First-principles data

DFT (PBE) predicts that trigonal PtSeTe(10$\bar{1}$0) [P$\bar{3}$m1] (10.2 Å film) (remark: doubtful: it includes the strain energy of another functional's geometry) has a surface energy of 0.45 J/m². DFT (PBE) predicts that a sheet of LaLu$_3$Te$_{12}$ has a work function of 4.76 eV. PET-MAD-S 1.6 (machine-learned potential) gives Cu2ZnHfSe4 [C2] a volume of 22.9 Å³ per atom. DFT (r2SCAN) predicts that monoclinic Zr$_4$CN$_3$(010) [C2/m] (8.1 Å film) (remark: doubtful: it includes the strain energy of another functional's geometry) has a surface energy of 3.03 J/m².